First-principles data

crystal	system	theory	remark	result
bare rutile SnO2(110)	ordered monolayer of the alcohol C12H26O (R-OH → RO* + H*, R = dodecyl, H* on a surface anion), 4.66 molecules per nm², 2 per cell	rev-vdW-DF2	not checked against measurements; sensitive to the slab's thickness; protons moved, so the layer isn't quite the equation's product	monolayer formation energy per molecule from the uncoated substrate and the vapor (negative values favorable) -2.26 eV; SAM formation energy per area vs the unfunctionalized surface and gas-phase precursor (favorable when negative) -10.5 eV/nm²
bare (10-10) surface of GaN	ordered monolayer of the carboxylic acid C13H23F3O2 (R-COOH → RCOO* + H*, R = 12,12,12-trifluorododecyl, H* on a surface anion), 4.06 molecules per nm², 2 per cell	BEEF-vdW on rev-vdW-DF2 geometries	not checked against measurements	monolayer formation energy per molecule from the uncoated substrate and the vapor (negative values favorable) -3.74 eV
bare (110) surface of RuO₂	ordered monolayer of the thiol C4H10S (R-SH → RS* + H*, R = butyl, H* on a surface anion), 5.1 molecules per nm², 2 per cell	r²SCAN+rVV10 on rev-vdW-DF2 geometries	not checked against measurements; r2SCAN+rVV10's magnetism here may be an artefact; without spin, though the layer may be magnetic	monolayer formation energy per molecule from the uncoated substrate and the vapor (negative values favorable) -2.30 eV
bare wurtzite ZnO(10-10)	ordered monolayer of the thiol C11H24OS (R-SH → RS* + H*, R = 11-hydroxyundecyl, H* on a surface anion), 3.98 molecules per nm², 2 per cell	r²SCAN+rVV10 on rev-vdW-DF2 geometries	not checked against measurements	monolayer formation energy per molecule from the uncoated substrate and the vapor (negative values favorable) -2.94 eV
pristine Ir(111)	ordered monolayer of the thiol C11H22S (R-SH → RS* + ½ H2, R = undec-10-enyl), 3.93 molecules per nm², 1 per cell	rev-vdW-DF2	not checked against measurements; a thicker slab probably binds a little more strongly	monolayer formation energy per molecule from the uncoated substrate and the vapor (negative values favorable) -2.61 eV; SAM formation energy per area vs the unfunctionalized surface and gas-phase precursor (favorable when negative) -10.2 eV/nm²
pristine Co(0001)	ordered monolayer of the carboxylic acid C13H23F3O2 (R-COOH → RCOO* + ½ H2, R = 12,12,12-trifluorododecyl), 3.81 molecules per nm², 1 per cell	r²SCAN+rVV10 on rev-vdW-DF2 geometries	not checked against measurements	monolayer formation energy per molecule from the uncoated substrate and the vapor (negative values favorable) -2.04 eV; bare-substrate work function 5.12 eV
bare rutile TiO2(110)	ordered monolayer of the thiol C6H6S (R-SH → RS* + H*, R = phenyl, H* on a surface anion), 5.23 molecules per nm², 2 per cell	optB88-vdW on rev-vdW-DF2 geometries	not checked against measurements; sensitive to the slab's thickness; not every molecule is bonded to the surface; protons moved, so the layer isn't quite the equation's product	monolayer formation energy per molecule from the uncoated substrate and the vapor (negative values favorable) -1.07 eV
bare β-Ga₂O₃(010)	ordered monolayer of the alcohol C4H10O (R-OH → RO* + H*, R = butyl, H* on a surface anion), 1.46 molecules per nm², 1 per cell	optB88-vdW on rev-vdW-DF2 geometries	not checked against measurements; the uncoated surface has a lower, rebuilt form; includes a rearrangement of the surface	monolayer formation energy per molecule from the uncoated substrate and the vapor (negative values favorable) -2.93 eV